DFT results

[DFT-PBE] SnSiO4 [Pmn21], (100) surface, 7.5 Å film (remark: doubtful: the cell's symmetry or starting geometry may have kept it from a lower structure): ionization energy = 6.48 eV
[DFT-HSE06] K2MnV2O7 [P-421m], Ti substituting for V, 1 in 4: calculated gap between filled and empty levels = 1.552 eV, net spin moment of the cell = 9 μB, largest spin moment on one atom = 4.398 μB
[DFT-r2SCAN] ZnInAlO4 [Imma], Ni substituting for In, 1 in 4: substitution energy = 1.40 eV
[DFT-PBE] Mg5S3Se2(010) slab [#8], 4.1 Å thick layer: ionization energy = 6.58 eV